Simulation summary

When Co on the Mo site at the (112)[1-10] symmetric tilt grain boundary in C11b MoSi₂ (Γ = 1/0.82 atoms/nm²) is calculated with PBEsol (remark: not checked against measurements), the segregation energy from a substitutional site in bulk MoSi2 (negative if bound) (most stable site) is -0.70 eV.
We ran r²SCAN on Cl in place of Mo at the MoSi₂(110) (tetragonal) / TiN(111) (Ti-terminated) coincidence interface (solute at the most open of the Mo sites, 0.71 nm² of interface per solute, matching 4:9 surface unit cells, rotated 0.1°, TiN at 0.9% and 0.6% strain) (remark: not checked against measurements; an idealized interface, with no sites tried inside the TiN) and found that its segregation energy from a substitutional site in bulk MoSi2 (negative if bound) is -3.35 eV.
When Mo substituting for Si at the tetragonal MoSi₂(110)/N-terminated WC-type TaN(0001) coincidence interface (Γ = 1/0.71 nm⁻² (antisite atoms), 4:9 surface-cell registry, azimuthal rotation 0.1°, TaN strained 2.8% and 2.5%) is calculated with r²SCAN (remark: not checked against measurements; an idealized interface, with no sites tried inside the TaN), the segregation energy from a substitutional site in bulk MoSi2 (negative if bound) (most stable site) is -3.30 eV.
We ran RPBE on S substituting for Mo at the coincidence interface of tetragonal MoSi2(110) with N-terminated wurtzite AlN(000-1) (one solute atom per 0.71 nm², matched at 4:9 surface cells, rotated by 0.1°, AlN strained by -2.8% and -3.1%) (remark: not checked against measurements; an idealized interface, with no sites tried inside the AlN; the solute relaxes over 1 Å off that site) and found that its segregation energy from a substitutional site in bulk MoSi2 (negative if bound) (most stable site) is -3.49 eV.
We ran RPBE on As substituting for Si at the coincidence interface of tetragonal MoSi2(110) with Si-terminated 3C-SiC(111) (0.71 nm² of interface per solute atom, surface cell ratio 4:9, relative rotation 0.1°, residual SiC strain -2% / -2.3%) (remark: not checked against measurements; an idealized interface, with no sites tried inside the SiC) and found that its segregation energy from a substitutional site in bulk MoSi2 (negative if bound) (most stable site) is -0.76 eV.